{"compound": "Sc2C3N6", "space_group": "R-3c", "system": "B substituting for C, 1 in 12", "method": "r²SCAN", "substitutional energy [eV]": 0.9}
{"compound": "cubic Th₃P₄", "space_group": "I4̄3d, no. 220", "system": "Si replacing P (SiP), 1 in 16", "method": "GGA-PBEsol", "substitutional energy [eV]": 2.0}
{"compound": "cubic Sr₂ZrGeO₆", "space_group": "Fm3̄m, no. 225", "system": "Sb replacing Ge (SbGe), 1 in 4", "method": "r2SCAN+D3(BJ)-ATM", "substitutional energy [eV]": 4.0}
{"compound": "trigonal Mg₆Ir₂Ag", "space_group": "P3̄m1, no. 164", "system": "Al replacing Mg (AlMg) (next to 4 Ir and 10 Mg), 1 in 24", "method": "OFR2", "remark": "doubtful: it includes the strain energy of another functional's geometry", "substitutional energy [eV]": -0.3}
{"compound": "BaGa4O7", "space_group": "C2/c", "system": "F substituting for O (site 3 of 4), 1 in 14", "method": "GGA-PBEsol", "substitutional energy [eV]": 0.8}
{"compound": "rhombohedral In₂Ga₄P₅As", "space_group": "R3, no. 146", "system": "N replacing P (NP) (next to 4 Ga), 1 in 10", "method": "HSE", "remark": "doubtful: it includes the strain energy of another functional's geometry", "substitutional energy [eV]": 1.8}
{"compound": "cubic MgRhSb", "space_group": "F4̄3m, no. 216", "system": "Sn replacing Mg (SnMg), 1 in 8", "method": "AM05", "remark": "doubtful: it includes the strain energy of another functional's geometry", "substitutional energy [eV]": 0.0}
{"compound": "orthorhombic Ag₂SiS₃", "space_group": "Cmc2₁, no. 36", "system": "Ga replacing Si (GaSi), 1 in 6", "method": "r2SCAN+rVV10", "substitutional energy [eV]": 0.5}
{"compound": "orthorhombic Sc₄PdGa₃", "space_group": "Pmm2, no. 25", "system": "Ta replacing Sc (TaSc) (next to 7 Ga), 1 in 16", "method": "HSE", "substitutional energy [eV]": 1.4}
{"compound": "monoclinic LiInSi₂O₆", "space_group": "C2/c, no. 15", "system": "Sn replacing In (SnIn), 1 in 4", "method": "r²SCAN", "substitutional energy [eV]": 2.2}
{"compound": "Hf2GaAl3", "space_group": "R-3m", "system": "Zr substituting for Hf, 1 in 8", "method": "LDA", "remark": "doubtful: it includes the strain energy of another functional's geometry", "substitutional energy [eV]": -0.3}
{"compound": "hexagonal GaSe", "space_group": "P6̄m2, no. 187", "system": "Sn replacing Se (SnSe) (site 1 of 2), 1 in 16", "method": "r2SCAN+D3(BJ)", "remark": "doubtful", "substitutional energy [eV]": 3.2}
{"compound": "monoclinic Rb₄AuI₂Cl", "space_group": "P2/m, no. 10", "system": "S replacing Cl (SCl), 1 in 4", "method": "HSE", "substitutional energy [eV]": 3.2}
{"compound": "tetragonal Ga₂S₂Te", "space_group": "I4₁md, no. 109", "system": "Sn replacing Te (SnTe), 1 in 6", "method": "HSE", "substitutional energy [eV]": 2.0}
{"compound": "δ-AuSn", "space_group": "P6₃/mmc, no. 194", "system": "Zn replacing Au (ZnAu), 1 in 16", "method": "r2SCAN+D3(BJ)-ATM", "substitutional energy [eV]": 0.3}
{"compound": "Ga7AlAs8", "space_group": "Cmm2", "system": "Ge substituting for As (site 1 of 4), 1 in 16", "method": "HSE", "remark": "doubtful", "substitutional energy [eV]": 1.8}
{"compound": "scheelite-type ScVO₄", "system": "Ta replacing vanadium (Ta_V), 1 in 8", "method": "LDA", "remark": "doubtful: it includes the strain energy of another functional's geometry", "substitutional energy [eV]": -1.6}
{"compound": "Cd2Zn5Te7", "space_group": "P1", "system": "Cu substituting for Zn (site 2 of 5), 1 in 10", "method": "r²SCAN", "substitutional energy [eV]": 1.3}
{"compound": "orthorhombic BaMg₅Au₂", "space_group": "Immm, no. 71", "system": "In replacing Mg (InMg) (2-fold site), 1 in 20", "method": "HSE", "remark": "doubtful: it includes the strain energy of another functional's geometry", "substitutional energy [eV]": -0.2}
{"compound": "orthorhombic Zn₃SeTe₂", "space_group": "Pmm2, no. 25", "system": "Bi replacing Te (BiTe) (site 2 of 3), 1 in 8", "method": "PBEsol+D3(BJ)", "remark": "doubtful: it includes the strain energy of another functional's geometry", "substitutional energy [eV]": 1.9}
{"compound": "hexagonal Sc₅Ge₃", "space_group": "P6₃/mcm, no. 193", "system": "Lu replacing Sc (LuSc) (8-fold site), 1 in 20", "method": "GGA-PBEsol", "substitutional energy [eV]": 0.3}
{"compound": "orthorhombic ordered Ga₀.₂₅Al₀.₇₅Sb", "space_group": "Pmm2, no. 25", "system": "Te replacing Sb (TeSb) (next to 3 Al and 1 Ga), 1 in 16", "method": "r²SCAN", "substitutional energy [eV]": 0.7}
{"compound": "tetragonal CaAgAsO₄", "space_group": "I4̄, no. 82", "system": "Sr replacing Ca (SrCa), 1 in 4", "method": "TPSS", "remark": "doubtful: it includes the strain energy of another functional's geometry", "substitutional energy [eV]": 0.2}
{"compound": "TaS2", "space_group": "R-3m", "system": "Pb substituting for Ta, 1 in 8", "method": "MACE-MPA-0 (machine-learned potential)", "remark": "doubtful: it includes the strain energy of another functional's geometry", "substitutional energy [eV]": 4.2}